Computed values

1. hexagonal Ti (P6/mmm): DFT-r2SCAN (remark: doubtful: it includes the strain energy of another functional's geometry) structural energy difference ΔE relative to the bcc phase -157.1 meV per atom
2. orthorhombic Zr (Ibam): MEAM (force field) structural energy difference ΔE relative to the bcc phase 123.5 meV per atom